Ca2Ba2As2O (I4/mmm); r²SCAN; conduction-band effective mass 0.24 m0
HfMnO3 (R-3); GGA-PBEsol (remark: doubtful); conduction-band effective mass 2.74 m0
Ga4HgP4S (R3m); r²SCAN; conduction-band effective mass 0.13 m0
PbCs2ClBr5 (I4mm); GGA-PBEsol (remark: doubtful: the gap is so narrow that the bands may be inverted); conduction-band effective mass 0.23 m0
Na2ZnO2 (I4/mmm); EV93; conduction-band effective mass 0.55 m0
SnBePAs (I2_12_12_1); DFT-LDA; conduction-band effective mass 0.29 m0
TiNa2TeO6 (Fm-3m); GGA-PBEsol; conduction-band effective mass 0.44 m0
Al2Si2O7 (C2/m); r²SCAN; conduction-band effective mass 0.42 m0